Computed values

crystal  space group  system  method  remark  result  measured
2H-stannic sulfide  -  applied [0001]–[112̄0] shear of +0.75%  HSE06+D3  -  lowest q = 0 optical phonon frequency ν_opt (minus sign if imaginary) 205.9 cm^-1  -
monoclinic Cu₃SrBa₂O₆  No. 12  -  PBEsol  -  E_form -1.70 eV per atom  -
hexagonal ordered Si₀.₅Ge₀.₅  No. 187  -  HSE06  -  theoretical band gap E_g 0.99 eV  Si0.5Ge0.5 (alloy, amorphous): optical gap = 1.45 eV (film, hydrogenated a-Si,Ge:H, about 50 at.% Ge, glow discharge, Tauc plot)
tetragonal Ga₂SiSe  No. 122  -  r2SCAN0  -  theoretical minimum direct band gap 2.724 eV  -
monoclinic Cd₂Cs₂SSe₂  No. 12  -  LDA  without LO-TO splitting  ω_max(Γ) 343 cm^-1  -
InN (indium mononitride)  -  -  PET-OMAD-S (machine-learned potential)  -  bulk modulus 129 GPa  bulk modulus = 139 GPa (wurtzite, X-ray)
orthorhombic Bi₂MnTiBaO  No. 47  -  AM05+U  -  theoretical band gap E_g 0.00 eV  -
rhombohedral ordered AlP₀.₄As₀.₄Sb₀.₂  No. 160  -  r2SCAN  -  lowest q = 0 optical phonon frequency ν_opt (minus sign if imaginary) 48.67 cm^-1  -
tetragonal Ga₂AuSc₃  No. 123  -  PET-OMat-S (machine-learned potential)  -  C44 61.00 GPa; Hill-averaged Poisson ratio 0.333  -
orthorhombic Ga₂InP₂As  No. 44  -  PET-OMAD-S (machine-learned potential)  -  isotropic shear modulus μ (Hill approximation) 35.58 GPa; polycrystalline Young's modulus (Hill) 90.91 GPa; Hill-averaged Poisson ratio 0.278; Vickers hardness (empirical model) 5.373 GPa; aggregate compressional wave velocity V_P 4.908 km s⁻¹; speed of sound (shear waves, polycrystal) 2.724 km s⁻¹  -
monoclinic Zr₃Ga₂ScN₆  No. 12  -  PBEsol  -  bulk modulus 218 GPa  -
cubic InPd  No. 221  +0.75% uniaxial deformation along [111]  r2SCAN  -  lowest q = 0 optical phonon frequency ν_opt (minus sign if imaginary) 133.0 cm^-1  -
trigonal LiCsGeF₆  No. 149  +1.5% isotropic strain within the (0001) plane  optB88-vdW  -  theoretical minimum direct band gap 5.609 eV  -
wurtzite InSb  P63mc  +3.6% shear strain between [1-100] and [0001]  HSE06  doubtful: the gap is so narrow that the bands may be crossed or inverted  theoretical band gap E_g 0.12 eV  unstrained InSb (ZnS type, F-43m): band gap = 0.17 eV (298 K)
thortveitite-type Sc2Ge2O7  C2/m  -  PBEsol  -  theoretical band gap E_g 4.31 eV  -
Al6Sn5  R-3c  -  PBEsol  -  isotropic shear modulus μ (Hill approximation) 30.58 GPa; polycrystalline Young's modulus (Hill) 77.36 GPa; C11 92.29 GPa; C12 31.17 GPa; C13 32.51 GPa; C33 119.9 GPa  -